Calculated properties

transition-state theory with Eckart tunneling on ωB97M-V//ωB97X-D3(BJ) run on gas-phase silylation Cu(hfac)(cod) + SiH4 → Cu(SiH3)(cod) + Hhfac, Hhfac: hexafluoroacetylacetone (enol), cod: 1,5-cyclooctadiene, hfac: hexafluoroacetylacetonate (remark: not checked against measurements) finished: common logarithm of the limiting high-pressure reaction probability per collision at 100 °C = -21.4, common logarithm of the limiting high-pressure reaction probability per collision at 200 °C = -17.8, common logarithm of the limiting high-pressure reaction probability per collision at 300 °C = -15.3, common logarithm of the limiting high-pressure reaction probability per collision at 400 °C = -13.6
r²SCAN+rVV10//rev-vdW-DF2 run on CH3 on Al/Co-terminated CoAl(110) with 7.7 preadsorbed Al(CH3) per nm², 0.91 nm² cell (remark: the same calculation in rev-vdW-DF2 missed its lab check on clean surfaces; the slab's lower magnetic state isn't used) finished: adsorption energy, with more negative values meaning stronger binding = -0.59 eV, ΔE_ads relative to the clean surface (positive = weaker adsorption) = 1.73 eV
RPBE//r²SCAN+rVV10 run on amorphous SiO2 with 1.4 free OH per nm², ligand transfer O* + GeF4 → O-GeF3* + F*, which hands F to a top Si atom (originally bonded to 4 O), 1.45 nm² cell (remark: not checked against measurements; one patch of a glass that a learned potential made; the site is in a strained three-membered ring; the surface is metastable, as it has a lower form) finished: energy of adsorption before the reaction step (negative if bound) = 0.48 eV, reaction energy with the separated reactants as the zero of energy = -1.03 eV
rev-vdW-DF2 run on bare Ru(10-10), ordered monolayer of the thiol C12H26S (R-SH → RS* + ½ H2, R = dodecyl), 3.49 molecules per nm², 2 per cell (remark: this kind of calculation missed its lab check) finished: coating thickness t (highest atom of the surface before coating to highest atom of the monolayer, H ignored) = 11.2 Å
r²SCAN+rVV10 run on bare (0001) facet of β-phase Si3N4, band of the N-C stretch of CH2 bonded to C and N (mixed with the C-C stretch of CH3 bonded to C; the 3rd highest in wavenumber of 4 such; 2 modes per cell) at the reacting site after the step Hf(NEtMe)4 → Hf(NEtMe)3* + NEtMe*, 1.5 nm² cell (remark: not checked against measurements; the product may have lower forms) finished: IR band intensity per simulation cell (electric field along the surface normal) = 53 km/mol
RPBE on r²SCAN geometries run on additional gold atom in the amorphous Ta40W35Si25 matrix, relaxed from the largest voids, mean over sites (remark: the same calculation in r2SCAN missed its lab check; a learned potential made the glass; other atoms move most in some hops; the glass settled further at some sites; single hops understate the barrier to diffusion) finished: migration barrier of the lowest-energy single hop, relative to its starting site = 1.09 eV, solution energy at the saddle point of the lowest-barrier hop, relative to bulk Au = 2.31 eV
RPBE run on Bi/Ti(0001) (single adatom, B step, triangular microfacet) (remark: the same calculation in r2SCAN+rVV10 missed its lab check on metal adatoms) finished: step-foot adsorption energy, E_ads = E(slab+atom) − E(slab) − E(atom) = -4.004 eV
r²SCAN on HSE06 geometries run on C in Fd-3m, Mn on C's site, charge +1, spin 1, about C3v symmetry, nucleus: C with 3 C at 1.51 Å and 1 Mn at 1.77 Å, 1.77 Å from the atom with the most spin, mean of 4 alike (remark: in a test radical the isotropic part was over 25% off the all-electron value) finished: isotropic ¹³C hyperfine coupling constant = -18.2 MHz, axial component b of the carbon-13 hyperfine tensor (A∥ = a + 2b) = -1.04 MHz